AgAl3P2Te2 [P-4m2] was studied in r2SCAN, where its me* equals 0.41 m_0.
Within PBEsol, AsCd2Cs4Mg2Sb3 [Fmm2] (remark: doubtful: the gap is so narrow that the bands may be inverted) is found to have a me* of 0.16 m_0.
B16CaMg3 [Pm] was studied in r2SCAN, where its me* equals 0.56 m_0.
I2RbTl [R-3m] was studied in TPSS, where its me* equals 0.46 m_0.
Cd2S2Se2Sn [P1] was studied in PBEsol, where its me* equals 0.12 m_0.
NaBa2Sr2Ta3O12 [Fmmm] was studied in PBEsol, where its me* equals 0.74 m_0.
Within r2SCAN, CaO5Ti2 [P-1] (remark: doubtful) is found to have a me* of 1.34 m_0.
Within HSE06, GeHfO4 [P4/nbm] is found to have a me* of 1.02 m_0.
Within N12, a sheet of PbCdBr2I2 [C2/m] (4 layers) is found to have a me* of 0.37 m_0.
CdS5SeZn5 [P2] was studied in PBEsol, where its me* equals 0.15 m_0.
Br3Ca3P [Pm-3m] was studied in LAK, where its me* equals 0.45 m_0.
Within r2SCAN, Cs2LiIrBr6 [P-3m1] (remark: doubtful) is found to have a me* of 1.22 m_0.
IrSF [P3m1] was studied in rVV10, where its me* equals 1.19 m_0.
Within rVV10, a two-dimensional structure of ordered Sn0.5Ge0.5Se [P2_1/c] (1 monolayer) (remark: doubtful: it relaxed to a cell whose proportions differ from the given one's by over 8%) is found to have a me* of 0.18 m_0.
ordered Sn0.75Si0.25O2 [P3] was studied in r2SCAN, where its me* equals 0.50 m_0.
Within LDA, PtS6SnTi [R3] is found to have a me* of 1.09 m_0.
Within rVV10, a two-dimensional structure of SSeW [Pmma] (4 monolayers) (remark: doubtful) is found to have a me* of 0.50 m_0.
Within PBEsol, HfMnO4 [P2/c] (remark: not the ground state) is found to have a me* of 1.08 m_0.
Within vdW-DF3-opt1, AlAsB2P2 [C2] is found to have a me* of 0.31 m_0.
Within r²SCAN+SOC, YAgSe2 [P-3m1] is found to have a me* of 0.64 m_0.
MgPb2S2Se [P-3m1] was studied in r²SCAN+rVV10, where its me* equals 0.28 m_0.
A two-dimensional structure of MoSSe [R3m] (1 monolayer) was studied in MS1, where its me* equals 0.47 m_0.
Within PBEsol, CuCdAlS3 [Cm] is found to have a me* of 0.16 m_0.
Within r2SCAN, Cd4SeTe3 [Amm2] is found to have a me* of 0.09 m_0.
Within r²SCAN+D3(BJ), Ga3In3S2Te4 [Cm] is found to have a me* of 0.33 m_0.
Within LDA, Na2Pb2S3 [C2/m] is found to have a me* of 0.43 m_0.
Within N12, Al4As5In3P2 [Cm] is found to have a me* of 0.10 m_0.
CdHg2S4Se6Zn7 [Cm] was studied in r2SCAN, where its me* equals 0.12 m_0.
CsTl2NbTeSe3 [Cm] was studied in r2SCAN (remark: doubtful), where its me* equals 0.71 m_0.
Within r2SCAN, AlNOZn [Pca2_1] is found to have a me* of 0.31 m_0.
A two-dimensional structure of ordered GeS0.5Se0.5 [Pmc2_1] (2 monolayers) was studied in SCAN (remark: doubtful), where its me* equals 1.62 m_0.
KSTl [Pnma] was studied in TASK, where its me* equals 0.64 m_0.